Simulation summary

| Compound | Symmetry | Case | Theory | Result | observed |
|---|---|---|---|---|---|
| Sb2SeTa7 | Pmm2, orthorhombic | - | r2SCAN meta-GGA | B0 70 GPa | - |
| CuNaTe2Zn | P3m1, trigonal | - | HSE06 hybrid DFT | computed minimum direct band gap 1.10 eV; computed band gap including spin-orbit coupling 0.92 eV; ρ 5.17 g/cc; decomposition energy (negative if stable) 34 meV/atom | - |
| Mg3(SO4)2(SeO4) | I41/amd | - | HSE06 hybrid DFT | computed Eg 6.0 eV | - |
| Bi2O2Se | I4/mmm, tetragonal | - | HSE06 hybrid DFT | computed minimum direct band gap 2.20 eV | - |
| PdTi6Zn | P4mm, tetragonal | - | r2SCAN+rVV10 | ΔHf -0.2 eV per atom | - |
| Al6AuLa | P4/mmm, tetragonal | - | r2SCAN meta-GGA | mean E_vac for a set of vacancies 0.77 eV | - |
| Sr6Cr2Ge3WO18 | P-3m1 | element: O, temperature: 1200, vacancies: 2 | PET-OMat, by classical dynamics | base-10 logarithm of the oxygen tracer diffusivity D* (or its upper bound) at 1200 K and 2% vacancies on the O sublattice, by MD using a universal MLIP -5.98 cm²/s; log σ_ion (or upper bound) for O from uMLIP MD at T = 1200 K and 2% O-site vacancy concentration -0.10 S/cm; activation energy of oxygen self-diffusion with 2% vacancies on the oxygen sublattice from molecular dynamics with a universal machine-learning interatomic potential 0.31 eV | - |
| AlIr4ZnZr2 | I4/mmm, tetragonal | - | r2SCAN meta-GGA | magnetization M 0.0 μB per atom | - |
| CaCuLiSi (011) surface | Pmmn, orthorhombic | - | r2SCAN meta-GGA | surface energy σ 0.7 J/m² | - |
| CuGaSiTe4 | I-4 | - | HSE06 hybrid DFT | computed minimum direct band gap 2.11 eV; computed band gap including spin-orbit coupling 1.56 eV; ρ 5.34 g/cc; decomposition energy (negative if stable) 13 meV/atom | CuGaSiTe4 (tetragonal): density = 5.25 g/cm³ (calculated from X-ray cell) |
| As32BeMg15Si16 | P-4, tetragonal | - | r2SCANh | ρ 3.64 g/cc; decomposition energy (negative if stable) 10 meV/atom | - |
| As2BaBe2 | P-3m1, trigonal | - | HSE06 hybrid DFT | computed minimum direct band gap 1.03 eV; computed band gap including spin-orbit coupling 0.47 eV | - |
| Ga2TeSe | R3m | (0001) surface | r2SCAN meta-GGA | surface energy σ 0.0 J/m² | - |
| Al4Mo2O9 | C2/m, monoclinic | - | r2SCAN+U | shear modulus μ 76 GPa; modulus of elasticity 200 GPa | - |
| N8O4RbZr10 | P21/m, monoclinic | - | r2SCAN meta-GGA | ρ 6.17 g/cc; decomposition energy (negative if stable) 48 meV/atom; cohesion energy 6.95 eV per atom; Fermi-level density of states 0.31 per eV per atom | - |
| NiPt7 | P-43m, cubic | - | r2SCAN meta-GGA | atomic volume 15 Å³/atom | - |